Within r2SCAN, Mn5Ge3N8 [P-4] is found to have a density of 5.42 g/cm³, a cohesive energy of 4.52 eV/atom and a states at Fermi level of 0.107 per eV per atom.
Cr3F8 [Immm] was studied in r2SCAN, where its density equals 3.64 g/cm³, its energy above competing phases equals 57 meV/atom and its cohesive energy equals 4.54 eV/atom.
B-Nb₂O₅ was studied in PBE, where its density equals 5.06 g/cm³, its energy above competing phases equals 22 meV/atom and its cohesive energy equals 6.87 eV/atom. When it is measured, the density is 5.29 g/cm³ (B, X-ray). When Nb2O5 (phase not stated) is measured, the cohesive energy is 6.85 eV per atom (atomization enthalpy at 298 K, from measured heats, thermochemical cycle).
CuC₄N₃ [C2/c] was studied in r²SCAN+rVV10, where its density equals 2.37 g/cm³, its energy above competing phases equals 512 meV/atom and its cohesive energy equals 5.67 eV/atom.
Within r²SCAN+U, CdNiF4 [P21/c] is found to have a density of 5.29 g/cm³ and an energy above competing phases of 34 meV/atom.
AlPO₄ tridymite [P6₃mc] was studied in r2SCAN, where its density equals 1.93 g/cm³, its energy above competing phases equals 24 meV/atom and its cohesive energy equals 5.89 eV/atom. Experiment gives AlPO4 (berlinite, P3121) a density of 2.56 g/cm³.
bonshtedtite (Na₃Fe(CO₃)(PO₄)) was studied in r²SCAN+U, where its density equals 3.07 g/cm³ and its energy above competing phases equals -16 meV/atom. Measurements on it find a density of 3.05 g/cm³ (bonshtedtite, X-ray cell).
Within r2SCAN, Yb₂O₂(CN₂) [P3̄m1] is found to have a density of 7.50 g/cm³, an energy above competing phases of -44 meV/atom and a cohesive energy of 5.93 eV/atom.
orthorhombic YMnO₃ [Pnma] was studied in PBE+U, where its density equals 5.43 g/cm³. When YMnO3 (hexagonal, P63cm) is measured, the density is 5.14 g/cm³ (single crystal).
Li₅ReO₆ [C2/m] was studied in r2SCAN, where its density equals 5.14 g/cm³, its energy above competing phases equals -115 meV/atom and its cohesive energy equals 4.85 eV/atom.
Li2HgPd2O4 [C2/m] was studied in PBE, where its density equals 6.83 g/cm³, its energy above competing phases equals 66 meV/atom and its cohesive energy equals 3.49 eV/atom.
Within PBEsol, CaCu2 [Imma] is found to have a density of 5.22 g/cm³ and a states at Fermi level of 0.38 per eV per atom.